Simulation summary

## cubic ZrHf3CN3 (space group Pm-3m), O(i)×, calculated in a cell of 32 atoms
DFT (r2SCAN) results
maximum host-atom displacement Δr_max: 0.289 Å

## rhombohedral AcCsSSe (space group R3m), Cu(i)×, calculated in a cell of 28 atoms
DFT (r2SCAN) results
maximum host-atom displacement Δr_max: 0.281 Å

## monoclinic Zn7MgSSe7 (space group Cm), Cu(i)×, calculated in a cell of 32 atoms
DFT-PBEsol results
maximum host-atom displacement Δr_max: 0.223 Å

## BaSi2 (space group P4332), neutral K interstitial, 24-atom cell
DFT (r2SCAN) results
maximum host-atom displacement Δr_max: 0.580 Å

## tetragonal Ga3ZnLa (space group I4mm), Zn(i)×, calculated in a cell of 25 atoms
DFT (r2SCAN) results
maximum host-atom displacement Δr_max: 0.491 Å

## monoclinic Zn2KRb3Ge2 (space group Pm), H(i)×, calculated in a cell of 32 atoms
DFT (r2SCAN) results
maximum host-atom displacement Δr_max: 0.164 Å

## rhombohedral Zn2Ca2SrSi2 (space group R-3m), Ca(i)×, calculated in a cell of 28 atoms
DFT (r2SCAN) results
maximum host-atom displacement Δr_max: 3.437 Å

## rhombohedral Sc3Y3MgSe8 (space group R-3m), H(i)×, calculated in a cell of 30 atoms
DFT (r2SCAN) results
maximum host-atom displacement Δr_max: 0.276 Å

## monoclinic Hf5YN6 (space group C2/m), N(i)×, calculated in a cell of 36 atoms
DFT (r2SCAN) results
maximum host-atom displacement Δr_max: 0.355 Å

## monoclinic BiSn2Sb3Te8 (space group Cm), Te(i)×, calculated in a cell of 42 atoms
r²SCAN+rVV10 results
maximum host-atom displacement Δr_max: 1.004 Å

## Sr2AgGeSi2 (space group Fmmm), neutral O interstitial, 24-atom cell
DFT (r2SCAN) results
maximum host-atom displacement Δr_max: 0.279 Å

## triclinic CuBaN (space group P-1), O(i)×, calculated in a cell of 36 atoms
DFT (r2SCAN) results
maximum host-atom displacement Δr_max: 0.304 Å

## AgInSe2O8 (space group C2/m), neutral O vacancy (site 1 of 3), 36-atom cell
hybrid DFT (HSE06) results
maximum host-atom displacement Δr_max: 0.619 Å

## CaYPd5Si2 (space group P4/mmm), neutral Pd vacancy (12-fold site), 36-atom cell
DFT (r2SCAN) results
maximum host-atom displacement Δr_max: 0.176 Å

## orthorhombic GaTi3C (space group Cmmm), Ga(i)×, calculated in a cell of 30 atoms
DFT (r2SCAN) results
maximum host-atom displacement Δr_max: 0.537 Å

## tetragonal ScLa2Ge2 (space group P4/mbm), La(i)×, calculated in a cell of 30 atoms
DFT (r2SCAN) results
maximum host-atom displacement Δr_max: 1.195 Å

## cubic PtYbSb (space group F-43m), N(i)×, calculated in a cell of 24 atoms
DFT (r2SCAN) results
maximum host-atom displacement Δr_max: 0.440 Å

## La2RhSi3 (space group P6/mmm), neutral Si interstitial, 24-atom cell
DFT (r2SCAN) results
maximum host-atom displacement Δr_max: 2.197 Å

## hexagonal BiAgBa (space group P-6m2), Kr(i)×, calculated in a cell of 24 atoms
DFT (r2SCAN) results
maximum host-atom displacement Δr_max: 0.586 Å

## monoclinic Zn4HgSTe4 (space group Cm), Va(Zn)× (next to 1 S), calculated in a cell of 30 atoms
DFT (r2SCAN) results
maximum host-atom displacement Δr_max: 0.220 Å

## tetragonal In8NiMg2 (space group P4/mmm), C(i)×, calculated in a cell of 33 atoms
DFT (r2SCAN) results
maximum host-atom displacement Δr_max: 0.168 Å

## monoclinic SnSi3C2Ge2 (space group C2), Va(Sn)×, calculated in a cell of 32 atoms
DFT (r2SCAN) results
maximum host-atom displacement Δr_max: 0.477 Å

## cubic AuNi4Ti (space group F-43m), Va(Ni)×, calculated in a cell of 24 atoms
DFT (r2SCAN) results
maximum host-atom displacement Δr_max: 0.070 Å

## hexagonal Sn2FeZr6 (space group P-62m), Zr(i)×, calculated in a cell of 27 atoms
DFT (r2SCAN) results
maximum host-atom displacement Δr_max: 0.622 Å

## orthorhombic Au5Cr (space group Cmmm), O(i)×, calculated in a cell of 24 atoms
DFT-PBEsol results
maximum host-atom displacement Δr_max: 0.554 Å

## tetragonal ZnBeTe2 (space group P-4m2), H(i)×, calculated in a cell of 32 atoms
DFT (r2SCAN) results
maximum host-atom displacement Δr_max: 0.575 Å

## orthorhombic CoMnB2 (space group Pmc21), Va(B)× (site 1 of 2), calculated in a cell of 32 atoms
DFT (r2SCAN) results
maximum host-atom displacement Δr_max: 0.096 Å

## GaAl2N3 (space group P4/nmm), neutral N interstitial, 48-atom cell
DFT (r2SCAN) results
maximum host-atom displacement Δr_max: 0.591 Å

## hexagonal GaCuAg (space group P-6m2), B(i)×, calculated in a cell of 36 atoms
DFT (r2SCAN) results
maximum host-atom displacement Δr_max: 0.277 Å

## rhombohedral Al5CuTi (space group R3m), O(i)×, calculated in a cell of 28 atoms
DFT (r2SCAN) results
maximum host-atom displacement Δr_max: 0.071 Å

## trigonal InHgTlCl6 (space group P312), H(i)×, calculated in a cell of 27 atoms
DFT (r2SCAN) results
maximum host-atom displacement Δr_max: 1.060 Å

## orthorhombic KPO2F2 (space group Pnma), O(i)×, calculated in a cell of 24 atoms
hybrid DFT (HSE06) results
maximum host-atom displacement Δr_max: 0.608 Å